LaRhPtAl2 in P4/nmm, neutral La vacancy, 30-atom cell, from the pure elements; MS-B86bl (remark: doubtful: it includes the strain energy of another functional's geometry); formation energy: 4.35 eV
KLiZnTe₂(100) surface in C2/m, no. 12, t_film = 18.0 Å; SCAN+rVV10; ionization energy: 4.33 eV